Q: What does BEEF-vdW give for a (110) slab of Zn5Pd4Zr (space group P4/mmm) (film 4.3 angstroms in thickness)?
A: The work function is 4.60 eV.

Q: What does MACE-MPA-0 (machine-learned potential) give for Pt4Se5STe2 (space group P1) (remark: doubtful: it includes the strain energy of another functional's geometry)?
A: The energy of mixing from Pt2Se3Te and Pt2S3Te in the Cm structure is 9.340 meV/atom.

Q: What does r²SCAN+D3(BJ) give for TaSn2Se6 (space group R-3)?
A: The calculated band gap is 0.00 eV.

Task: estimate the r2SCAN meta-GGA result for the point defect Sb_Al in Al2Ru (space group I4/mmm) (substituted fraction x = 1/32).
Answer: lattice constant a 3.144 Å, lattice constant c 8.434 Å, mean distance from the doped site to its 14 nearest neighbours 2.860 Å and change in volume per atom 1.255 %

Q: What does GAM give for Hf4N5 (space group I4/m)?
A: The density of states within about 0.4 eV of the Fermi level is 0.189 states/eV per atom.

Q: What does HSE06 hybrid DFT give for a neutral Ge vacancy (site 4 of 5) in SnGe11 (space group C222) (24-atom cell)?
A: The density of states within about 0.4 eV of the Fermi level is 0.195 states/eV per atom.

Q: What does r2SCAN meta-GGA give for the point defect C_Ge (site 1 of 6) in SnGe6Si (space group R3m) (substituted fraction x = 1/24)?
A: The lattice constant a is 4.033 Å, the lattice constant c is 39.48 Å, the mean distance from the doped site to its 4 nearest neighbours is 2.127 Å and the change in volume per atom is -3.328 %.

Task: estimate the GGA-PBEsol result for the point defect P_O (5-fold site) in ZrMg6O8 (space group Fm-3m) (substituted fraction x = 1/32).
Answer: substitution energy 7.03 eV

Task: estimate the MS0 result for Na substituting for Mg (site 1 of 3) in Mg3ZnO4 (space group Cm) (1 in 12).
Answer: net spin moment of the cell 0.999 μB and largest spin moment on one atom 0.262 μB

Q: What does rev-vdW-DF2 give for Sc substituting for Pt (11-fold site) in Pt2Si (space group P31m) (1 in 18)?
A: The density of states within about 0.4 eV of the Fermi level is 0.216 states/eV per atom.

Task: estimate the SCAN+rVV10 result for the neutral point defect V_In in Bi2In2Sr2As (space group C2/m) (pure-element reservoirs, 28-atom supercell) (remark: doubtful: it includes the strain energy of another functional's geometry).
Answer: formation energy 1.01 eV

Task: estimate the HSE06 hybrid DFT result for the point defect Ce_Sr in SrO2 (strontium dioxide) (space group Cmcm) (substituted fraction x = 1/12) (remark: doubtful).
Answer: calculated widest gap near the Fermi level 2.608 eV

Q: What does SOGGA give for a neutral P vacancy (site 2 of 4) in CdAl4P4Se (space group R3m) (40-atom cell) (remark: doubtful: the moment doesn't fit the electron count, so bands are partly filled on this k-mesh)?
A: The net spin moment of the cell is 0.554 μB and the largest spin moment on one atom is 0.030 μB.

Task: estimate the r2SCAN meta-GGA result for the point defect Ru_Ir in IrCaO4 (space group P2_1/c) (substituted fraction x = 1/4).
Answer: lattice constant a 5.382 Å, lattice constant b 5.139 Å, lattice constant c 5.146 Å, mean distance from the doped site to its 6 nearest neighbours 1.930 Å and change in volume per atom 0.031 %

Task: estimate the GGA-PBEsol result for the (100) surface of NbPd8 (space group I4/mmm) (8.2 Å film).
Answer: work function 4.87 eV

Task: estimate the PET-OMAD-S (machine-learned potential) result for Mo2TiSiC4 (space group P3m1) (remark: doubtful: it relaxed to a cell whose proportions differ from the given one's by over 8%; without LO-TO splitting).
Answer: highest zone-center phonon 722 cm⁻¹